- In7Mg (#225): r²SCAN enthalpy of formation -0.03 eV/atom
- BaCrO4 (Pnma): WC (remark: doubtful: it includes the strain energy of another functional's geometry) enthalpy of formation -2.43 eV/atom; vs measured: formation enthalpy -1428 kJ/mol (298 K)
- Ru4Fe3Si (#139): HSE06 enthalpy of formation -0.35 eV/atom
- Lu4BiSbS4 (P4/mmm): HSE06 (remark: doubtful: it includes the strain energy of another functional's geometry) enthalpy of formation -1.31 eV/atom
- GaCd3Sr4 (#25): rVV10 (remark: doubtful: it includes the strain energy of another functional's geometry) enthalpy of formation -0.34 eV/atom
- ZnLiNaSe2 (#156): r²SCAN enthalpy of formation -1.18 eV/atom
- AgNiSr2 (#194): r²SCAN+rVV10 enthalpy of formation -0.03 eV/atom
- AuKC2N2 (#166): MS2 (remark: doubtful: it includes the strain energy of another functional's geometry) enthalpy of formation 0.02 eV/atom
- Ti2ZrPb3O9 (#8): GGA-PBEsol enthalpy of formation -2.46 eV/atom
- Al3GaSbPAs2 (#44), Imm2-ordered, unlike-pair fraction 100%: r²SCAN enthalpy of formation -0.49 eV/atom
- dinickel boride (Ni2B) (#194): r²SCAN-L enthalpy of formation -0.07 eV/atom; vs measured: Ni2B (tetragonal, I4/mcm): formation enthalpy -63.8 kJ/mol (298 K)
- Al4CoMnO8 (#216): GGA-PBEsol (remark: not the ground state) enthalpy of formation -2.49 eV/atom
- tetragonal CoBaS2 (#129): GGA-PBEsol enthalpy of formation -1.25 eV/atom
- GaZnSbS (#160): PET-OMat-S (machine-learned potential) enthalpy of formation -0.37 eV/atom
- indium(I) selenide (In2Se) (#12): r²SCAN (remark: doubtful: it includes the strain energy of another functional's geometry) enthalpy of formation -0.33 eV/atom
- CuCo9WTa (#160): r²SCAN enthalpy of formation 0.10 eV/atom
- Zr2AlLiO6 (#25): revTPSS (remark: doubtful: it includes the strain energy of another functional's geometry) enthalpy of formation -2.80 eV/atom
- Hf3C2 (P4/mbm): PET-OMat-S (machine-learned potential) enthalpy of formation -0.35 eV/atom
- TaF3Cl (Pm-3m): r²SCAN enthalpy of formation -2.36 eV/atom
- NiYKCl6 (#149): LDA (remark: doubtful: it includes the strain energy of another functional's geometry) enthalpy of formation -1.82 eV/atom
- Au2KAs (#63): SCAN (remark: doubtful: it includes the strain energy of another functional's geometry) enthalpy of formation -0.46 eV/atom
- Mg2Ta3O8 (C2/m): MACE-MPA-0 (machine-learned potential) enthalpy of formation -2.69 eV/atom
- SrNiPdGe (P-6m2): GGA-PBEsol enthalpy of formation -0.53 eV/atom
- TlAl5Zr12N6 (#189): PET-OMat-S (machine-learned potential) enthalpy of formation -1.11 eV/atom
- Zr3N4 (R-3m): r²SCAN enthalpy of formation -1.81 eV/atom
- Al2Pt2LaMg (#164): AM05 (remark: doubtful: it includes the strain energy of another functional's geometry) enthalpy of formation -0.87 eV/atom
- Cd5TaSc4 (#123): GGA-PBEsol enthalpy of formation -0.14 eV/atom
- Y3PdZn2 (P4/mmm): MS-PBEl (remark: doubtful: it includes the strain energy of another functional's geometry) enthalpy of formation -0.57 eV/atom
- Cu5Rh3 (#119): PET-OMat-S (machine-learned potential) enthalpy of formation 0.06 eV/atom
- ordered MgTe0.5Se2.5 (#15): HSE06 (remark: doubtful: it includes the strain energy of another functional's geometry) enthalpy of formation -0.54 eV/atom
- SnSb4Se7 (#164): optB88-vdW enthalpy of formation -0.35 eV/atom
- Co5Rh3 (#25): r²SCAN (remark: doubtful: it includes the strain energy of another functional's geometry) enthalpy of formation 0.02 eV/atom